Simulation summary

compound & symmetry & system & theory & remark & result \\
\hline
Ba₂N₅NbW (100) surface & Cmc2₁ & outermost layer Ba2N5NbW, subsurface Ba2N5NbW & DFT (r2SCAN) & - & filled surface states above valence top 0.17 eV; empty surface states below conduction bottom 0.20 eV; tensile surface stress averaged over directions -0.1 N/m \\
wurtzite CdS & P63mc & S on Cd's site & r2SCAN+rVV10 with HSE06 band edges & - & unpaired electrons (charge +2) 0.00; unpaired electrons (charge +1) 1; unpaired electrons (charge 0) 0.00; unpaired electrons (charge -1) 1; unpaired electrons (charge -2) 0.00 \\
P₂S₆SbTl & P2₁ & S vacancy, Wyckoff position 2a (0.09, 0.7, 0.23) & r2SCAN+rVV10 with HSE06 band edges & - & transition level above valence band (+2/+1) 0.63 eV; transition level below conduction band (+2/+1) 2.00 eV; transition level above valence band (+1/0) 0.66 eV; transition level below conduction band (+1/0) 1.98 eV; transition level above valence band (0/-1) 2.11 eV; transition level below conduction band (0/-1) 0.52 eV \\
ordered zinc blende Si₀.₅Ge₀.₅ & F-43m & W interstitial migration, neutral charge state & DFT (r2SCAN) & At the highest saddle the closed shell isn't the lowest electronic state; If the spin changes on the way, to 2 unpaired electrons, the barrier in r2SCAN could be as low as 2.16 eV; If the spin changes on the way, to 2 unpaired electrons, the barrier in HSE06 could be as low as 2.18 eV; If the spin changes on the way, to 4 unpaired electrons, the barrier in r2SCAN in the smaller cell could be as low as 2.20 eV & migration barrier (in all three dimensions) 2.58 eV \\
P₂PtSi₃ & P1 & small hole polaron & DFT (r2SCAN) & no self-trapped carrier was found & trapping energy 0.00 eV \\
BaHf₂O₅ & C2/m & O vacancy, 4i site at (0.3, 0, 0.62), under the growth conditions most favorable for the defect & r2SCAN with HSE06 band edges & further charges may be stable & formation energy with Fermi level at valence band top (charge +2) -6.58 eV; formation energy with Fermi level at valence band top (charge +1) -3.12 eV; formation energy with Fermi level at valence band top (charge 0) 1.25 eV \\
Sr(SCN)2 & C2/c & interstitial S & r2SCAN with HSE06 band edges & - & unpaired electrons (charge +2) 0.00; unpaired electrons (charge +1) 1; unpaired electrons (charge 0) 0.00; unpaired electrons (charge -1) 1; unpaired electrons (charge -2) 0.00 \\
Ti3SnO8 & Immm & (010) surface, ending in 2 O over Ti3SnO4 & DFT (r2SCAN) & - & surface energy 0.86 J/m² \\